First-principles data

optB88-vdW//rev-vdW-DF2 gives the reaction Ni(CH3)Cl* + H* → NiCl* + CH4* on Al-terminated NiAl(100) (remark: this method puts whole depositions too far uphill) a reaction energy (each species adsorbed separately) of 0.54 eV. r²SCAN predicts that an In atom (bonded to 5 O at 2.04 to 2.22 Å) in amorphous In<sub>2</sub>O<sub>3</sub> (a-In<sub>2</sub>O<sub>3</sub>) (quenched sample no. 7, free of defects) (remark: such values missed their lab check, which had only other elements; a learned potential made the glass) has a quadrupole coupling C_Q of ¹¹⁵In of -168 MHz and a field-gradient asymmetry η of 0.57. HSE06 ΔSCF on r2SCAN geometries gives an O atom (neighbours Ga at 1.88 Å (which has 3 O), In at 2.20 Å (6 O), In at 2.20 Å (5 O), In at 2.26 Å (6 O); 3.41 Å from the defect) at an O vacancy holding one H (charge -1; as H on metal; the missing O was bonded to 3 In and 1 Ga; nearest metals Ga at 1.7 Å, In at 1.9 Å, In at 2.4 Å, In at 2.5 Å and In at 3.6 Å) in amorphous ternary oxide containing indium and gallium in a mole ratio of 3 to 1 (remark: not checked against measurements; a learned potential made the glass; it may ionize in a larger cell; metals trap two of the electrons, and in HSE06 such forms are almost never as stable as charge +1; without the cell's charged background, about 0.2 eV higher per unit of positive charge) a core-level O 1s binding-energy shift (relative to its element's mean in the defect-free film) of 0.04 eV. PBEsol predicts that the band of the bend of OH bonded to Si (mixed with the Si-O stretch of OH bonded to Si; 2 modes per cell) at the reacting site before the step O-HfBr3* + NH3 → O-HfBr2(NH2)* + HBr (earlier: HfBr4 binds at O-H and loses Br as HBr) on hydroxylated α-cristobalite SiO<sub>2</sub>(101) (single silanols, 4.9 OH/nm²) (1.6 nm² supercell) (remark: not checked against measurements) has an infrared intensity (per cell, field normal to the surface) of 130 km/mol. rev-vdW-DF2 predicts that the band of the antisymmetric C-H stretch of CH3 bonded to Si (4 modes per cell) at the reacting site before the step O-H* + O-SiMe2(NMe2)* → (O)2SiMe2* + HNMe2 (earlier: SiMe2(NMe2)2 binds at O-H and loses NMe2 as HNMe2) on hydroxylated α-Al2O3(0001), with 15.3 bridging OH per nm² (1.4 nm² cell) (remark: not checked against measurements) has an infrared intensity (per cell, field normal to the surface) of 5.2 km/mol. optB88-vdW//rev-vdW-DF2 gives HCOOH(ads) → HCOO(ads) + H(ads) on Ru(10-15) at an O precoverage of 8.9 nm⁻² (1.35 nm² surface supercell) (remark: not checked against measurements; the search may have missed a lower arrangement of the layer) a reaction energy (each species adsorbed separately) of -0.17 eV. HSE06 on r2SCAN geometries gives a Zn atom (bonded to 4 O at 1.94 to 2.02 Å) in amorphous ternary oxide containing indium and zinc in a mole ratio of 1 to 1 (quenched sample no. 6, free of defects) (remark: such values missed their lab check; a learned potential made the glass) a quadrupole coupling C_Q of ⁶⁷Zn of 19.4 MHz. r²SCAN gives a Ga atom (bonded to 4 O; 3.54 Å from the defect) at an O vacancy holding one H (charge +1; as H on metal; the missing O was bonded to 2 Ga and 2 Zn; nearest metals Ga at 2.2 Å, Zn at 2.4 Å, Ga at 2.4 Å, Zn at 2.6 Å and Ga at 3.5 Å) in amorphous ternary oxide containing gallium and zinc in a mole ratio of 2 to 1 (remark: not checked against measurements; a learned potential made the glass; without the cell's charged background, about 0.2 eV higher per unit of positive charge; with the core hole its sign may differ) an initial-state Ga 1s binding-energy shift (relative to its element's mean in the defect-free film) of 0.09 eV and an initial-state Ga 1s binding-energy shift (relative to the same atom without the defect) of 0.07 eV. HSE06 gives the complex formed by interstitial H and an Al-for-Zr substitution in baddeleyite (zirconium dioxide) (charge +1, spin 1/2, about C1 symmetry, nucleus: O with 3 Zr at 2.14 to 2.23 Å, with the most spin) (remark: a lower, rearranged state exists) an isotropic ¹⁷O hyperfine coupling a of -51.9 MHz, an axial ¹⁷O hyperfine coupling b (A∥ = a + 2b) of -118 MHz, a quadrupole coupling eQVzz/h of ¹⁷O of -12.6 MHz, a field-gradient asymmetry η of 0.03, a net spin on the atom (in its Voronoi cell) of 0.770 electrons and a net s spin on the atom (in its PAW sphere) of 0.012 electrons. r2SCAN-D4/SMD//B3LYP-D4 predicts that HF<sub>2</sub>⁻(aq) cleavage of the Si-O linkage in SiF<sub>3</sub>-OAl(OH)<sub>3</sub>⁻, a cluster representing Al silicate (3 additional explicit water molecules, 1 M etchant, associative pathway, not the lowest path found) (remark: this method missed its lab check; continuum solvation is poor at so high a charge; the metal has fewer neighbors than in many solids, so may react far more easily than its film; the metal may hold too few waters; forms with a further bridge, which can be much lower, were left out) has a Gibbs energy barrier at 25 °C (largest rise from the reactants or any minimum reached first) of 49.8 kJ/mol. RPBE//rev-vdW-DF2 predicts that SiHCl(ads) → SiCl(ads) + H(ads) on tetragonal MoSi<sub>2</sub>(110) (Mo/Si termination) (remark: no saddle was found on the path; the top lies below the separated reactants or products) has an energy of the proposed path's top above the adsorbed reactant of 0.05 eV. RPBE predicts that an ordered alloy with Mg on 1 of 16 W sites in W in Im-3m (neutral W15Mg cell of symmetry Pm-3m, in tension along [100], other stresses relaxed) has a true tensile stress (at 15% tensile strain) of 23.7 GPa and a true tensile stress (at 17.5% tensile strain) of 23.2 GPa. LAK on r2SCAN geometries predicts that GaSb (F-43m) at a substitutional S doping level of 5.5×10²⁰ cm⁻³ (Sb-site dopant fraction x = 3.12%) (periodic doping, neutral charge state, lattice vectors held at pristine r2SCAN+rVV10 values, SOC off) (remark: not checked against measurements) has a shift on doping of the lowest level into which the conduction band edge splits of -0.436 eV, a spectral weight of the lowest level into which the conduction band edge splits of 45 %, a shift on doping of the second-lowest level into which the conduction band edge splits of 0.058 eV and a spectral weight of the second-lowest level into which the conduction band edge splits of 49 %. HSE06 gives Mg on B's site next to interstitial H in BN in F-43m (charge +1, spin 1/2, about Cs symmetry, nucleus: N with 4 B at 1.55 to 1.57 Å, 2.36 Å from the atom with the most spin, mean of 2 alike) (remark: probably depends on the cell's size) a net p spin on the atom (in its PAW sphere) of 0.051 electrons. RPBE//rev-vdW-DF2 predicts that the reaction Ti(C6H6)2(g) + 2 SiH2I2(g) → TiSi2(s) + C6H6(g) + 3 C2H2(g) + 2 H2(g) + 4 I(g) (remark: this method missed its lab check, putting depositions too far uphill) has an electronic reaction energy of 11.19 eV, a reaction free energy with each gas at 1 bar (200 °C) of 6.69 eV, a reaction free energy with each gas at 1 bar (300 °C) of 5.81 eV and a reaction free energy with each gas at 1 bar (400 °C) of 4.92 eV. r2SCAN on r2SCAN+rVV10 geometries predicts that an F atom (in C2F3; bonded to C; F-C 1.31 Å) of reacted hexafluorobutadiene (split into C2F3 (on N and Si), C2F2 (on N and Si) and F (on Si)) on bare β-Si3N4(0001) (coverage 0.67 per nm²) (remark: the surface is metastable, as it has a lower form; other products may be lower; less sure, as electrons probably drifted into a level that the hole pulls down) has a Bader charge of F (with the core hole, counting its charge) of 0.05 e and an adsorbate's gain of Bader electrons with the core hole (which overstates the charge transfer) of 0.59. HSE06 gives Nb on Hf's site next to Sn on Hf's site in monoclinic HfO2 in P21/c (charge -2, spin 1/2, about C1 symmetry, nucleus: O with 3 Hf at 2.07 to 2.32 Å and 1 Nb at 2.27 Å, 2.27 Å from the atom with the most spin) (remark: the sign means little, as η is near 1) a quadrupole coupling eQVzz/h of ¹⁷O of -1.20 MHz and a field-gradient asymmetry η of 0.94. HISS gives a regular Si-Si bond with added NH near the interface of Si4O5N2 on Si(001) (0.1 Å into the amorphous Si4O5N2 from interface 2) (remark: one site in one model; a lower state of another sort isn't counted; a lower structure may be missing; the passivant doesn't stay bonded at the defect; the defect moves or rebonds away from this site; not checked against measurements) a passivation reaction energy (negative if exothermic) exchanging atoms with N2 molecules and H2 molecules (Fermi level at mid-gap of Si) of -1.50 eV and a passivation reaction energy (negative if exothermic) from NH3, releasing H2 (Fermi level at mid-gap of Si) of -0.27 eV. r2SCAN+rVV10 with HSE06 band edges predicts that B on Te's site in rhombohedral Sb2Te3 in R-3m (on the 6c site with 3 Sb neighbours at a mean 3.00 Å) (remark: a further charge may be stable; this method missed its lab check) has a highest stable charge of 0.00 e. r2SCAN+rVV10//rev-vdW-DF2 gives acac* + CH<sub>3</sub>OH* → Hacac* + CH<sub>3</sub>O* on Ir(100) (Hacac: acetylacetone (enol), acac: acetylacetonate) (remark: the same calculation in rev-vdW-DF2 missed its lab check; close to its periodic image, so may depend on the cell's size) an activation barrier from the separately adsorbed reactants of 0.54 eV. r2SCAN + T-matrix and Boltzmann transport gives Pt on Al's site in wurtzite AlN in P63mc (charge +1, 2 unpaired electrons, no free-carrier scattering, 1e20 defects/cm³, averaged over directions) (remark: this method missed its lab check on dopants that give free carriers; the defect's scattering is probably a little low; leaves out scattering by the defect's spin or reorientation) a reduction of the lattice thermal conductivity at 300 K of 69 % and an added thermal resistivity at 300 K of 6.5 m K/kW. CCSD(T)//ωB97X-D3(BJ) predicts that gaseous TaCl3(OEt) (name: trichloro(ethoxo)tantalum) (remark: not checked against measurements) has a vertical ionization energy of 7.06 eV, an adiabatic ionization energy of 6.29 eV, a vertical electron affinity of 0.73 eV, an adiabatic electron affinity of 1.69 eV and an anion vertical detachment energy of 2.42 eV. r²SCAN gives a regular near-interface Ge-Ge bond in GeO<sub>2</sub>/Ge(001) after H addition (model 2) (0.0 Å deep in Ge, measured from interface 1) (remark: one site in one model; the passivant doesn't stay bonded at the defect; not checked against measurements) a binding energy (positive if bound) relative to a free H atom (Fermi level at the VBM of Ge) of 2.51 eV, a binding energy (positive if bound) relative to a free H atom (Fermi level at mid-gap of Ge) of 2.38 eV and a binding energy (positive if bound) relative to a free H atom (Fermi level at the CBM of Ge) of 2.24 eV. r2SCAN+rVV10//rev-vdW-DF2 gives the reaction of Ni(CO)<sub>4</sub>(g) with 9 AlH(CH<sub>3</sub>)<sub>2</sub>(g) to give NiAl<sub>3</sub>(s), 6 Al(CH<sub>3</sub>)<sub>3</sub>(g), 4 CO(g) and 9/2 H<sub>2</sub>(g) (remark: this method missed its lab check, putting depositions too far uphill) an electronic reaction energy of -3.20 eV, a reaction free energy with each gas at 1 bar (200 °C) of -5.07 eV, a reaction free energy with each gas at 1 bar (300 °C) of -5.47 eV and a reaction free energy with each gas at 1 bar (400 °C) of -5.85 eV. HSE06 on r2SCAN geometries gives a Ga atom (bonded to 4 O; 3.80 Å from the defect) at an O vacancy (charge +2; the missing O was bonded to 2 Ga and 1 Zn; nearest metals Ga at 1.6 Å, Ga at 2.4 Å, Zn at 2.7 Å, Ga at 3.0 Å and Ga at 3.5 Å) in amorphous phase of In-Ga-Zn-O with 1:4:1 cation stoichiometry (remark: such values missed their lab check; a learned potential made the glass; includes a lasting rearrangement of the glass; the sign means little, as η is near 1) a quadrupole coupling C_Q of ⁷¹Ga of -18.2 MHz. r2SCAN on r2SCAN+rVV10 geometries gives a surface Ti atom (bonded to 5 N, and to I of the adsorbate; level with the adsorbate-free surface's top heavy atom) beside reacted HI (split into I (on Ti) and H (on Ti)) on clean TiN(100) (coverage 0.86 × 10¹⁴ cm⁻²) (remark: other products may be lower) a Bader charge of Ti (ground state) of 1.86 e and a Bader charge of Ti (with the core hole, counting its charge) of 1.48 e. rev-vdW-DF2//r2SCAN+rVV10 gives OH adsorbed on Si(111), with one F on each top Si atom (coverage 0.87 per nm², intact) (remark: not checked against measurements; an idealized termination; a bond of the surface opens) an adsorption energy (negative if bound) of -2.65 eV. r2SCAN molecular dynamics gives the recoil ejection of Cl from the surface of pristine Ge(100) in the p(2×2) buckled-dimer reconstruction after an uptake of 4.7 HCl nm⁻² (PKA: outermost Cl with 1 Cl–Ge bond to the surface, E<sub>PKA</sub> = 4.224 eV, direction: outward normal, cell: 1.28 nm², temperature: 0 K, one trajectory) a gain in potential energy (at 12.9 fs) of 0.97 eV, a gain in potential energy (at 23.84 fs) of 1.80 eV, a gain in potential energy (at 41.44 fs) of 2.63 eV, a gain in potential energy (at 61.24 fs) of 3.09 eV and a gain in potential energy (at 85.44 fs) of 3.37 eV. G0W0 from r2SCAN + r2SCAN+rVV10 relaxation energies predicts that interstitial Ru in orthorhombic Sb2Se3 in Pnma (remark: a lower state may be missing; less sure for a partly filled d or f shell; not converged with the cell's size; not checked against measurements) has a transition level above valence band (+3/+2) of 0.32 eV. HSE06 on r2SCAN+rVV10 geometries gives vacancy-compensated HfO<sub>2</sub>:Y (space group Pca21, 6.25 at.% Y on a cation basis, 1.56% of O sites empty, dopants filling neighboring cation planes ⊥ c in turn) (Hf<sub>30</sub>Y<sub>2</sub>O<sub>63</sub> cell at zero stress, coherent polarization reversal via the tetragonal structure) a theoretical band gap (at the transition state) of 5.47 eV. HSE06 predicts that Al on C's site next to interstitial H in C in Fd-3m (net spin 0 μB at charge 0 and 1 μB at charge -1) (remark: the pair isn't bound at some charges; such values missed their lab check) has a relaxation energy (charge 0, from the geometry of charge -1) of 1.85 eV. r2SCAN+rVV10 predicts that a shorted capacitor of wurtzite Al0.67Sc0.33N (0001) between Ti-ended TiN(111) electrodes (8 cation planes thick, ordered alloy with zigzag chains of the rarer cation, rock-salt TiN strained to fit the film, single domain, with Al in place of the metal of the electrode's first plane at its top interface, polarized toward the top interface, planes counted from the interface that the polarization points away from) (remark: not checked against measurements; the electrode is strained by up to 5.6%) has an out-of-plane polar cation-anion offset in cation plane 1 of 0.63 Å, an out-of-plane polar cation-anion offset in cation plane 2 of 0.52 Å, an out-of-plane polar cation-anion offset in cation plane 3 of 0.53 Å, an out-of-plane polar cation-anion offset in cation plane 4 of 0.54 Å, an out-of-plane polar cation-anion offset in cation plane 5 of 0.54 Å and an out-of-plane polar cation-anion offset in cation plane 6 of 0.53 Å.